Calculated properties

According to PBE, a substitutional sulfur atom (SSe) in Se (selenium) in Pbam, no. 55 (1 in every 32 substituted) has a lattice constant a of 4.518 Å, a lattice constant b of 8.612 Å, a lattice constant c of 2.731 Å, a mean distance from the doped site to its nearest neighbour of 2.225 Å and a change in volume per atom of 0.648 %.